Task: estimate the r²SCAN result for Mg2S3SeTe4Zn6 (Fmm2).
Answer: volume 25.2 Å³ per atom

Q: What does r²SCAN give for MgPbSe2(100) surface (C2/m) (film thickness 10.1 Å)?
A: The ionisation energy is 4.09 eV.

Q: What does PBE0 give for GST-124 (R3m)?
A: The theoretical maximum gap around the Fermi energy is 0.938 eV and the theoretical occupied-unoccupied gap is 0.938 eV.

Task: estimate the r2SCAN+rVV10 result for Ba4Ca3SrTe8 (R-3m).
Answer: orientationally averaged effective hole mass (harmonic average) 0.395 m_0

Q: What does PET-OMat-S (machine-learned potential) give for NiPd3Si2Y4 (Cm)?
A: The E_f is -0.83 eV/atom.

Task: estimate the PET-MAD-S 1.6+D3(BJ) (machine-learned potential) result for a sheet of HfS5Se3Sn3 (Pm) (1-layer).
Answer: energy of cleavage 0.30 J m⁻²

Task: estimate the HSE result for Al3Ga2N5(001) surface (I4/mmm) (film thickness 10.3 Å).
Answer: average nearest-neighbour interatomic distance 2.038 angstrom, film thickness t from the outermost nuclear positions 8.364 angstrom and separation of the closest pair of atoms 2.012 angstrom

Q: What does rSCAN give for Ge2STe(010) surface (P21/m) (film thickness 10.0 Å) (remark: doubtful: it includes the strain energy of another functional's geometry)?
A: The surface energy σ is 0.23 J m⁻².

Task: estimate the GGA-PBEsol result for RhZn15 (P312).
Answer: DOS within ~0.4 eV of E_F 0.238 states/eV per atom

Q: What does GGA-PBEsol give for Ba3CrNb2O9 (P-3m1)?
A: The total magnetic moment per atom is 0.13 Bohr magnetons per atom.

Q: What does N12-SX give for a neutral Al-on-Nb antisite (5-fold site) in ScAlNb2O8 (Cm) (36-atom cell) (remark: doubtful: a hybrid seldom loses a moment, so this one has probably kept a false state from its start)?
A: The theoretical maximum gap around the Fermi energy is 2.256 eV, the theoretical occupied-unoccupied gap is 1.940 eV, the total spin moment per cell is 0.000 μ_B and the max. atomic spin moment m_s is 0.732 μ_B.

Task: estimate the TM result for a vanadium-for-Sn substitution in Ga2MgN4Sn (I-42m) (1/4 substitution) (remark: doubtful: it includes the strain energy of another functional's geometry).
Answer: substitution energy -1.40 eV

Task: estimate the AM05 result for CaPd4Ga2Al (R-3m).
Answer: DOS within ~0.2 eV of E_F 0.391 states/eV per atom

Q: What does GGA-PBEsol give for a Ba-for-Ca substitution (site 2 of 2) in two-layer pseudowollastonite (monocalcium silicate) (C2/c) (1/6 substitution)?
A: The theoretical maximum gap around the Fermi energy is 4.691 eV and the theoretical occupied-unoccupied gap is 4.691 eV.

Task: estimate the PET-OMAD-S (machine-learned potential) result for Ag2Au5Cu(100) surface (I4/mmm) (film thickness 8.0 Å).
Answer: surface energy σ 1.25 J m⁻²

Task: estimate the r²SCAN result for AsB5P2Sb2(100) surface (C2) (film thickness 11.5 Å).
Answer: average nearest-neighbour interatomic distance 2.041 angstrom, film thickness t from the outermost nuclear positions 11.25 angstrom and separation of the closest pair of atoms 1.864 angstrom